Calculated properties

PET-OMAD-S (machine-learned potential) predicts that Cl2CuN2Rh2 [R3m, rhombohedral] ((11-20)-plane biaxial strain: +2.25%, cell clamped out of plane) has an energy relative to the unstrained cell of 10.67 meV/atom and a mean in-plane stress, positive in tension of 4.931 GPa.